Calculated properties

## InAl2N3 (indium aluminum nitride) (#9), +0.75% biaxial strain parallel to (010)
DFT (PBEsol) results
lattice constant a: 9.811 Å
lattice constant b: 5.609 Å
lattice constant c: 6.154 Å
density: 4.847 g/cm³
mean distance to the nearest neighbour: 1.933 Å
shortest distance from N to its first shell of neighbours: 1.874 Å

## ScGaO3 (scandium gallium oxide) (#194)
DFT (r2SCAN) results
lattice constant a: 3.286 Å
lattice constant c: 11.76 Å
density: 4.915 g/cm³
mean distance to the nearest neighbour: 1.967 Å
shortest distance from Ga to its first shell of neighbours: 1.897 Å
longest distance from Ga to its first shell of neighbours: 1.950 Å

## Si2GeO6 (#21), -1.6% biaxial strain parallel to (001)
DFT (PBEsol) results
lattice constant a: 5.061 Å
lattice constant b: 8.902 Å
lattice constant c: 5.781 Å
density: 2.866 g/cm³
mean distance to the nearest neighbour: 1.627 Å
shortest distance from Ge to its first shell of neighbours: 1.728 Å

## L10 TiGa, uniaxial [001] strain of -1.2%
DFT (PBE) results
lattice constant a: 2.826 Å
lattice constant c: 3.924 Å
density: 6.228 g/cm³
mean distance to the nearest neighbour: 2.801 Å
shortest distance from Ti to its first shell of neighbours: 2.801 Å
longest distance from Ti to its first shell of neighbours: 2.826 Å